First-principles data

At the LDA on rescaled PBEsol geometries level, a ruthenium monoaluminide(430) slab [Pm-3m] (unreconstructed, vicinal to (110), second lowest-energy edge termination in PBEsol at midway chemical potentials, whose least coordinated atom is Ru with 8 neighbours, with 0.5 fewer Al atoms per period than the crystal and its terraces would have) (remark: not checked against measurements) shows a surface formation energy (chemical potentials midway between the pure elements' limits) of 3.11 J/m2. At the RPBE//r²SCAN+rVV10 level, the etch step CHF3(g) → CHF2 (near the surface, with no covalent bond to it) + F (on 1 Ni) (CHF3 breaking its C-F bond) on bare NiO(100) (1.38 nm² cell) (remark: not checked against measurements; no Hubbard U) shows an initial-state adsorption energy E_ads (negative values indicate binding) of 0.29 eV. According to hybrid DFT (HSE06), O on S's site next to Ta on Mo's site in 2H-MoS2 [P63/mmc] (2H polytype, at the measured lattice, charge -1, Cs symmetry, local vibrational mode: the highest of 3) has a harmonic vibrational frequency of 562 cm^-1. According to optB88-vdW//rev-vdW-DF2, the reaction Ir(EtCp)(cod)* → Ir(cod)* + (EtCp)* on Ir(111) precovered with 0.6 (EtCp) per nm² (1.61 nm² cell, cod: 1,5-cyclooctadiene) (remark: the same calculation in rev-vdW-DF2 missed its lab check on clean surfaces' barriers; a lower path, on which other bonds change too, may exist; the saddle is mainly another motion than the bond's breaking; it binds differently on the clean surface; the clean surface's value is doubtful) has a transition-state energy relative to that on the clean surface, both referenced to the gas phase of 0.25 eV. At the HSE06 on r²SCAN geometries level, a Zn atom (bonded to 4 O; 2.54 Å from the defect) at an O vacancy holding two H (charge 0; as two H on metals; the missing O was bonded to 1 Ga and 3 Zn; nearest metals Zn at 1.7 Å, Zn at 1.9 Å, Zn at 2.5 Å, Ga at 3.1 Å and In at 3.4 Å) in amorphous-phase InGaZnO4 (remark: such values missed their lab check; a learned potential made the glass) shows a C_Q(⁶⁷Zn) of 25.5 MHz. At the DFT (r2SCAN) level, Ti vacancy diffusion in titanium [P63/mmc] (self-diffusion) (remark: not checked against measurements) shows an activation energy for migration in three dimensions of 0.50 eV. At the DFT (r2SCAN) level, Nb_Si in diamond cubic elemental silicon (net spin 0 μB at charge +1 and 1 μB at charge 0) (remark: other motions may carry the capture; one vibration describes it poorly; such barriers missed their lab check, and real ones can be far lower) shows a Marcus activation energy for electron capture by the defect in charge state +1 of 0.06 eV. According to r²SCAN+rVV10//rev-vdW-DF2, CH3C(C)CHCCH3 adsorbed on Ru(0001) (remark: the same calculation in rev-vdW-DF2 missed its lab check) has a formation energy w.r.t. CH4(g) + H2(g) of 4.49 eV. According to ωB97M-V//ωB97X-D3(BJ), the gas-phase dissociative ionization e⁻ + MoO2S → MoO2⁺ + S + 2 e⁻ (remark: not checked against measurements) has a thermochemical threshold at 0 K of 12.64 eV. According to scalar-relativistic MP2, an isolated pair of neutral B and Pt atoms (lowest electronic state found, head-on collision, by centre-of-mass energy) (remark: not checked against measurements) has an apsis of the collision at 300 eV of 0.625 Å, an apsis of the collision at 1000 eV of 0.4233 Å and an apsis of the collision at 3000 eV of 0.2774 Å. At the transition-state theory on RPBE//r²SCAN+rVV10 level, the reaction SiH2Cl* + H* → SiH2* + HCl(g) (elimination from an adsorbed fragment; the group's Cl leaves with the other site's H) at two bonded surface atoms (Ge-SiH2Cl and Ge-H) on hydrogen-passivated germanium (110) surface outside the reaction site (1.36 nm² cell) (remark: not checked against measurements; the products lie above the transition state) shows a log₁₀ of the first-order rate constant for barrier crossing at 300 °C, in s⁻¹ of -3.9, a log₁₀ of the first-order rate constant for barrier crossing at 400 °C, in s⁻¹ of -1.5 and a log₁₀ of the first-order rate constant for barrier crossing at 500 °C, in s⁻¹ of 0.4. At the DFT (r2SCAN) level, an O atom (bonded to 3 In and 1 Zn; 3.42 Å from the defect) at an O vacancy holding one H (charge -1; as H on metal; the missing O was bonded to 3 In and 1 Zn; nearest metals In at 1.7 Å, In at 2.3 Å, In at 2.5 Å, In at 2.5 Å and Zn at 3.5 Å) in a-InZnO (In:Zn = 1:1) (remark: such values missed their lab check; a learned potential made the glass; it may ionize in a larger cell; metals trap two of the electrons, and in HSE06 such forms are almost never as stable as charge +1) shows a ¹⁷O quadrupole coupling constant (C_Q) of -1.43 MHz and an EFG asymmetry parameter η of 0.77. According to r²SCAN on r²SCAN+rVV10 geometries, a surface O atom (bonded to H and 2 Al, and to Mg of the adsorbate; 0.1 Å above the adsorbate-free surface's top heavy atom; one of 2 alike) beside the adsorbed product of the step O-H* + MgCp2 → O-Mg(C5H5)* + CpH on hydroxylated α-Al2O3(0001) slab carrying 15.3 bridging OH groups per square nanometer of surface (coverage 0.73 per nm²) (remark: the product may have lower forms) has an O Bader charge (ground state) of -1.51 e and a Bader atomic charge q(O) in the core-hole final state, hole charge counted of -0.93 e. According to r²SCAN+rVV10, the reaction BH3(g) → BH2* + H* (dissociative adsorption; BH2 goes to the As atom and H to the Si atom) at the two atoms of one dimer (bare Si and bare As) on clean silicon (001) surface with a 2×1 reconstruction (2.36 nm² cell) (remark: this method missed its lab check on barriers; a barrierless path may exist; a higher saddle may lie on the way; other bonds change too; the saddle may be that of another motion) has a ΔE‡_rev of 0.72 eV. At the LAK on r²SCAN geometries level, an In atom (neighbours O at 2.07, 2.08, 2.19, 2.20 and 2.24 Å; nearest metal Ga at 3.28 Å; 2.59 Å from the defect) at an O vacancy (charge +2; the missing O was bonded to 2 In and 1 Ga; nearest metals Ga at 1.8 Å, In at 2.5 Å, In at 2.6 Å, In at 2.9 Å and In at 3.4 Å) in a-InGaO (In:Ga = 2:1) (remark: such values missed their lab check, which had only other elements; a learned potential made the glass; includes a lasting rearrangement of the glass) shows a ¹¹⁵In quadrupole coupling C_Q (eQV_zz/h) of 210 MHz and an EFG asymmetry parameter η of 0.81. At the HSE06 ΔSCF on r²SCAN geometries level, a Zn atom (neighbours O at 1.89, 1.91, 1.96 and 2.13 Å; nearest metal Zn at 2.74 Å; 2.26 Å from the defect) at interstitial H (charge +1; as a hydroxyl; nearest metals Zn at 2.2 Å, Zn at 2.3 Å, Zn at 2.4 Å, In at 2.8 Å and In at 2.9 Å) in In-Ga-Zn oxide (amorphous, 5:1:6 metal atomic ratio) (remark: not checked against measurements; a learned potential made the glass; without the cell's charged background, about 0.2 eV higher per unit of positive charge) shows a ΔBE(Zn 2p) relative to the Zn mean in the defect-free film of 0.14 eV.